* Y2S2Te [I4/mmm], lattice parameters set to Pr2S2Te values: DFT (PBEsol) mean nearest-neighbor separation 2.849 Å, average of the 4 shortest interatomic distances from the Y site 2.638 Å
* CoPd3 [P4/nmm], lattice parameters set to CoNi3 values: DFT (PBEsol) mean nearest-neighbor separation 2.369 Å, average of the 12 shortest interatomic distances from the Pd site 2.487 Å
* Ca2NbO4 [I4/mmm], on the lattice of Sr2NbO4: DFT (r2SCAN) mean nearest-neighbor separation 2.126 Å, average of the 9 shortest interatomic distances from the Ca site 2.752 Å
* Nb3Mo2Ru [Cmmm], biaxially strained by +1.5% in the (001) plane, cell otherwise fixed: DFT (r2SCAN) mean nearest-neighbor separation 2.789 Å, distance from ruthenium to the closest atom in its first coordination shell 2.792 Å, distance from Ru to its farthest first-shell neighbor 2.811 Å
* MgHg3S4 [R3m], +2% uniaxial strain along [1-100], other dimensions held: hybrid DFT (HSE06) mean nearest-neighbor separation 2.538 Å, distance from sulfur to the closest atom in its first coordination shell 2.464 Å, distance from S to its farthest first-shell neighbor 2.582 Å
* TaMnIr2 [P4/mmm], uud state: DFT (PBEsol) mean nearest-neighbor separation 2.701 Å
* Hf6CN5 [C2/m], -2.4% strain along the [010] axis, no transverse cell relaxation: DFT (PBEsol) mean nearest-neighbor separation 2.222 Å, distance from hafnium to the closest atom in its first coordination shell 2.217 Å, distance from Hf to its farthest first-shell neighbor 2.284 Å
* Hf3IrPdIn3 [P-6], biaxially strained by +2% in the (11-20) plane, cell otherwise fixed: DFT (r2SCAN) mean nearest-neighbor separation 2.818 Å, distance from iridium to the closest atom in its first coordination shell 2.730 Å, distance from Ir to its farthest first-shell neighbor 3.380 Å
* cesium hexafluororhenate(IV) (Cs2ReF6) [P-3m1], biaxially strained by +1.5% in the (0001) plane, cell otherwise fixed: DFT (r2SCAN) mean nearest-neighbor separation 2.238 Å, distance from fluorine to the closest atom in its first coordination shell 1.978 Å, distance from F to its farthest first-shell neighbor 1.978 Å
* Pd3Cu3Sn2 [Pmmm], lattice parameters set to Ni3Cu3Sn2 values: DFT (PBEsol) mean nearest-neighbor separation 2.600 Å, average of the 12 shortest interatomic distances from the Pd site 2.650 Å
* PdNiGe2 [P2_1/m], -3.6% strain along the [001] axis, no transverse cell relaxation: DFT (r2SCAN) mean nearest-neighbor separation 2.372 Å, distance from palladium to the closest atom in its first coordination shell 2.483 Å, distance from Pd to its farthest first-shell neighbor 2.876 Å
* FrCrTe2 [R-3m], on the lattice of FrCrSe2: hybrid DFT (HSE06) mean nearest-neighbor separation 2.872 Å, average of the 3 shortest interatomic distances from the Te site 2.664 Å
* LaGa2 [P6/mmm], biaxially strained by -3.6% in the (11-20) plane, cell otherwise fixed: DFT (PBEsol) mean nearest-neighbor separation 2.666 Å, distance from gallium to the closest atom in its first coordination shell 2.410 Å, distance from Ga to its farthest first-shell neighbor 2.449 Å
* YNi2P2 [Fddd], on the lattice of YNi2B2: DFT (r2SCAN) mean nearest-neighbor separation 2.117 Å, average of the 4 shortest interatomic distances from the P site 2.031 Å
* V3Ru2 [C2/c], lattice parameters set to V3Co2 values: DFT (r2SCAN) mean nearest-neighbor separation 2.373 Å, average of the 12 shortest interatomic distances from the Ru site 2.610 Å
* SrAuSi2 [Cmcm], lattice parameters set to SrPdSi2 values: DFT (r2SCAN) mean nearest-neighbor separation 2.648 Å, average of the 5 shortest interatomic distances from the Au site 2.517 Å